Crystal  Space group  Method  Calculated electronic band gap [eV]  experiment
CuScSe2  P3m1  hybrid DFT (HSE06)  1.57  -
IrSi$_2$  Cmce, no. 64  DFT (r2SCAN)  0.00  -
Rb$_3$YAs$_2$  Ibam, no. 72  hybrid DFT (HSE06)  1.29  -
Li$_2$NiO$_3$  C2/m, no. 12  hybrid DFT (HSE06)  2.89  -
BaLaFeH7  F-43m  hybrid DFT (HSE06)  1.42  -
CsRb$_2$TlV$_2$O$_6$F$_2$  P-3m1, no. 164  DFT (r2SCAN)  3.48  -
LiBa$_4$Cu$_3$O$_6$  Im-3m, no. 229  DFT (r2SCAN)  1.71  -
LiZn$_2$AlTe$_4$  Pnma, no. 62  hybrid DFT (HSE06)  2.40  -
Na$_2$TeBr$_6$  R-3, no. 148  hybrid DFT (HSE06)  3.16  -
Tl$_2$ZrS$_3$  P2$_1$/m, no. 11  hybrid DFT (HSE06)  1.42  -
SiC (silicon carbide)  Pnnm, no. 58  DFT (r2SCAN)  2.72  SiC (phase not stated): band gap = 3.0 eV (300 K, hexagonal polytype, c = 15.117 A)
PaGeSe  I4/mmm, no. 139  r²SCAN+rVV10  0.00  -
Pb3Cu2Si2S8  C2  hybrid DFT (HSE06)  2.07  -
K$_2$Si$_4$O$_9$ (potassium tetrasilicate)  C2, no. 5  hybrid DFT (HSE06)  6.41  -
ThP$_2$  P2$_1$/m, no. 11  DFT (r2SCAN)  0.00  -
PbCu2SiS4  P3121  hybrid DFT (HSE06)  2.30  PbCu2SiS4 (α, trigonal): band gap = 1.69 eV